First-principles data

DFT (r2SCAN) gives antipolar orthorhombic (Pbca) ZrO₂ doped with 3.12 cat.% Ge (stress-free, one quasi-random Zr31GeO64 cell) (remark: not checked against measurements) an E − E_Pca2_1 of 6.6 meV per formula unit.
DFT (PBEsol) gives O-deficient monoclinic Hf₀.₇₅Zr₀.₂₅O₂ (P21/c) with 3.12% of O sites vacant and uncompensated (stress-free, one quasi-random Hf24Zr8O62 cell) (remark: not checked against measurements) an E − E_Pca2_1 of -47.0 meV per formula unit.
DFT (PBEsol) gives tetragonal (P42/nmc) ZrO2 with Ce on 3.12% of the cation sites (stress-free, one quasi-random Zr31CeO64 cell) (remark: the same calculation in r2SCAN+rVV10 missed its lab check) an E − E_Pca2_1 of 19.7 meV per formula unit.
r2SCAN+rVV10 gives antipolar o-HfO₂ (Pbca) with 3.12% of cation sites occupied by Lu and 3.12% by Ta (stress-free, one quasi-random Hf30LuTaO64 cell) (remark: not checked against measurements) an E − E_Pca2_1 of -20.0 meV per formula unit.
r2SCAN+rVV10 gives Yb-doped m-ZrO₂ (P21/c), 6.25 cat% Yb, with 1.56% compensating O vacancies (stress-free, one quasi-random Zr30Yb2O63 cell) (remark: not checked against measurements) an E − E_Pca2_1 of -28.5 meV per formula unit.
HSE06 on r2SCAN+rVV10 geometries predicts that (Y, Ta) co-doped monoclinic Hf₀.₅Zr₀.₅O₂ (P21/c) with 6.25% Y and 6.25% Ta on the cation sites (stress-free, one quasi-random Hf14Zr14Y2Ta2O64 cell) (remark: not checked against measurements) has an E − E_Pca2_1 of -59.0 meV per formula unit.
r2SCAN+rVV10 predicts that yttrium–gallium co-doped tetragonal ZrO₂ (P42/nmc), on 6.25% and 6.25% of cation sites respectively, with 3.12% of O sites vacant as compensation (stress-free, one quasi-random Zr28Y2Ga2O62 cell) (remark: this method missed its lab check) has an E − E_Pca2_1 of -31.3 meV per formula unit.
r2SCAN+rVV10 gives vacancy-compensated antipolar Pbca-Hf₀.₅Zr₀.₅O₂ (6.25 cation% Al, 3.12 cation% Ce, 1.56% of O sites vacant) (stress-free, one quasi-random Zr15Hf14Al2CeO63 cell) (remark: not checked against measurements) an E − E_Pca2_1 of -9.2 meV per formula unit.
DFT (r2SCAN) predicts that P42/nmc tetragonal HfO₂ containing 6.25% indium and 6.25% tantalum on the metal sites (stress-free, one quasi-random Hf28In2Ta2O64 cell) (remark: the same calculation in r2SCAN+rVV10 missed its lab check) has an E − E_Pca2_1 of 70.9 meV per formula unit.
DFT (LDA) predicts that antipolar orthorhombic (Pbca) HfO2 with Y on 6.25% of the cation sites and compensating vacancies on 1.56% of the O sites, with the dopants filling adjacent cation planes in turn, normal to the polar phase's b axis (stress-free, Hf30Y2O63 cell) (remark: not checked against measurements) has an E − E_Pca2_1 of -15.6 meV per formula unit.
DFT (PBEsol) gives (La, Nb) co-doped monoclinic ZrO₂ (P21/c) with 12.5% La and 12.5% Nb on the cation sites (stress-free, one quasi-random Zr24La4Nb4O64 cell) (remark: not checked against measurements; the polar phase is strongly distorted) an E − E_Pca2_1 of -2.1 meV per formula unit.
DFT (LDA) predicts that tetragonal (P42/nmc) Hf0.5Zr0.5O2 with Sc on 6.25% of the cation sites and compensating vacancies on 1.56% of the O sites (stress-free, one quasi-random Hf15Zr15Sc2O63 cell) (remark: the same calculation in r2SCAN+rVV10 missed its lab check) has an E − E_Pca2_1 of 17.5 meV per formula unit.
r2SCAN+rVV10 predicts that Ta/N co-doped o-Hf₀.₅Zr₀.₅O₂ (nonpolar Pbcn, Ta on 6.25% of cation sites, N on 3.12% of anion sites) (stress-free, one quasi-random Hf15Zr15Ta2O62N2 cell) (remark: not checked against measurements) has an E − E_Pca2_1 of 75.1 meV per formula unit.
r2SCAN+rVV10 gives (La, W) co-doped monoclinic HfO₂ (P21/c) with 6.25% La and 3.12% W on the cation sites (stress-free, one quasi-random Hf29La2WO64 cell) (remark: not checked against measurements) an E − E_Pca2_1 of -21.9 meV per formula unit.
HSE06 on r2SCAN+rVV10 geometries predicts that antipolar o-HfO₂ (Pbca) with 12.5% of cation sites occupied by Y and 12.5% by Ta (stress-free, one quasi-random Hf24Y4Ta4O64 cell) (remark: not checked against measurements) has an E − E_Pca2_1 of -9.5 meV per formula unit.
r2SCAN+rVV10 predicts that antipolar orthorhombic (Pbca) ZrO2 with Gd on 3.12% of the cation sites and Ta on 3.12% of the cation sites (stress-free, one quasi-random Zr30GdTaO64 cell) (remark: not checked against measurements) has an E − E_Pca2_1 of -14.6 meV per formula unit.